First-principles data

With PBEsol, we obtain for trigonal Al6PAs2Sb3 (No. 156) (biaxially strained by +2.25% in the (0001) plane) a cell length a of 4.257 Å, a c lattice constant of 20.20 Å, a crystal density of 3.708 g/cm3, an average nearest-neighbor distance of 2.528 Å, a shortest As–X distance (X in the first shell) of 2.466 Å and a d_max from As to its first coordination shell of 2.561 Å.
Calculations on monoclinic SnSi3Ge4 (No. 8) (biaxially strained by +0.8% in the (001) plane) with PBE yield a cell length a of 13.46 Å, a b-axis lattice constant of 8.155 Å, a c lattice constant of 9.691 Å, a crystal density of 4.274 g/cm3, an average nearest-neighbor distance of 2.458 Å and a shortest Si–X distance (X in the first shell) of 2.412 Å.